{"compound": "silicon nitride (Si₃N₄)", "system": "N recoil, β-Si₃N₄ structure, PKA on a threefold axis, coordinated by 3 Si, 182-atom supercell, T = 0 K, recoil direction [-0.01 0.26 -0.26 -1], 64° from the direction to a bonded neighbor, impact parameter 1.5 Å with the N atom 2.4 Å ahead", "method": "r²SCAN molecular dynamics", "farthest excursion of the struck atom (after a recoil of 11.9 eV) [Å]": 1.57, "farthest excursion of the struck atom (after a recoil of 14.3 eV) [Å]": 1.83, "farthest excursion of the struck atom (after a recoil of 15.7 eV) [Å]": 2.01, "farthest excursion of the struck atom (after a recoil of 17.2 eV) [Å]": 3.21}